Simulation summary

Q: What does HSE06-D3//r²SCAN+rVV10 give for HfCl4 adsorbed on bare α-quartz SiO2(0001), closed by siloxane bridges (coverage 0.70 per nm², intact) (remark: not checked against measurements)?
A: The binding energy to the surface (negative if bound) is -0.56 eV.